Y substituting for Hf paired with an O vacancy at the 180° domain wall on (010) in polar orthorhombic (Pca2₁) Hf0.5Zr0.5O2, for a complex in the +1 charge state at (0, 0, 0) and (0.25, -0.25, -0.25) of the nonpolar parent cell, one per 53 Å² of wall, 3-fold oxygen site, cation layers alternating along c, tetragonal distortion inverted, polar layers in registry, Pbca-like wall advancing as O moves through the cation plane
functional: PBEsol on r²SCAN+rVV10 geometries
remark: not checked against measurements
energy barrier for moving the defect-free domain wall over the same wall area: 0.729 eV

5-layer stack of MoS2 in AbA CaC AbA BaB AcA stacking, stacking sequence read from the bottom up, capital letters denote anions
functional: HSE06 on r²SCAN+rVV10 geometries
remark: not checked against measurements
atom-averaged electrostatic potential of layer 2 minus that of layer 1 (counting from the bottom): 56.4 mV
atom-averaged electrostatic potential of layer 3 minus that of layer 2 (counting from the bottom): -51.1 mV
atom-averaged electrostatic potential of layer 4 minus that of layer 3 (counting from the bottom): -1.0 mV
atom-averaged electrostatic potential of layer 5 minus that of layer 4 (counting from the bottom): -56.2 mV

reaction C2* → 2 C* on Mo/N-terminated β-Mo2N(001)
functional: rev-vdW-DF2
remark: not checked against measurements
energy change of the surface reaction, each species adsorbed on its own: -1.55 eV

Ru substituting for Cu at the Σ5 (310)[001] symmetric tilt grain boundary in θ-CuAl2, one solute atom per 0.91 nm²
functional: GGA-PBEsol
remark: not checked against measurements
solute-induced change in the work of separation per solute atom in the Rice-Wang model, lowest-energy site on either fracture surface (negative = embrittling): 0.07 eV